Computed values

Q: What does r²SCAN+rVV10 give for Rb2PbMgCl6 [Fm-3m]?
A: The energy above hull is 47 meV/atom, the cohesive energy is 3.46 eV/atom, the density is 3.47 g/cm³ and the formation energy with spin-orbit coupling is -1.987 eV/atom.